First-principles data

Q: What does HSE06 ΔSCF on r2SCAN+rVV10 geometries give for a Sb atom (in C4H10O2Sb; bonded to 2 O, and to O of the surface) of the adsorbed product of the step O-H* + Sb(OEt)3 → O-Sb(OEt)2* + EtOH on hydroxylated (0001) surface of α-Al2O3 with a bridging OH density of 15.3 nm⁻² (adsorbate coverage of 0.73 per nm²) (remark: not checked against measurements; the product may have lower forms; less sure, as electrons probably drifted into a level that the hole pulls down)?
A: The core-level Sb 3d5/2 binding-energy shift (relative to Sb bonded to 3 O in gaseous Sb(OEt)3) is -1.62 eV.

Task: estimate the PBEsol ΔSCF on r2SCAN+rVV10 geometries result for a Sb atom (in C6H18SbSi2Sn; bonded to 2 Si and Sn) of the adsorbed product of the step O-SnCl* + Sb(SiMe3)3 → O-Sn(Sb(SiMe3)2)* + SiMe3Cl (earlier: SnCl2 binds at O-H and loses Cl as HCl) on silanol-terminated SiO2 (α-cristobalite, (101) face) with 4.9 single ≡Si–OH sites per nm² (adsorbate coverage of 0.61 per nm²) (remark: not checked against measurements; the product may have lower forms).
Answer: core-level Sb 3d5/2 binding-energy shift (relative to Sb bonded to 3 Si in gaseous Sb(SiMe3)3) -0.36 eV